Calculated properties

r2SCAN gives the (11-20) surface of WCo$_{3}$ (space group P-6m2, hexagonal) a work function of 4.20 eV.
r2SCAN+rVV10 predicts that Ba$_{3}$GeO (space group Pnma, orthorhombic) has a lattice thermal conductivity in its best direction at 300 K by the Boltzmann equation in r2SCAN of 1.25 W/(m K).
r2SCAN gives Al$_{5}$C$_{3}$N (space group P6$_{3}$/mmc, hexagonal) a magnetic moment of 0.00 μB per atom.
Boltzmann equation in r2SCAN gives HgZnTeS (space group R3m, rhombohedral) a share of the lattice thermal conductivity that is tunnelling between modes at 300 K by the Boltzmann equation in r2SCAN of 2.89 % and a mean width of the phonons, as a share of their frequency, at 300 K by the Boltzmann equation in r2SCAN of 4.15 %.